First-principles data

An O atom (of a hydroxyl; neighbours Zn at 1.91 Å (which has 4 O), Zn at 1.97 Å (3 O); H at 1.002 Å; 1.0 Å from the defect) at interstitial H (charge -1; as a hydroxyl; nearest metals Zn at 2.4 Å, Zn at 2.5 Å, Zn at 2.7 Å, In at 3.2 Å and Ga at 3.3 Å) in underdense amorphous InGaZnO₄ of density 5.53 g/cm³ was studied in r2SCAN ΔSCF (remark: a learned potential made the glass; it may ionize in a larger cell; metals trap two of the electrons, and in HSE06 such forms are almost never as stable as charge +1; includes a lasting rearrangement of the glass; without the cell's charged background, about 0.2 eV higher per unit of positive charge), where its O 1s core-level shift (CLS) from the mean O binding energy in the pristine film equals 0.43 eV.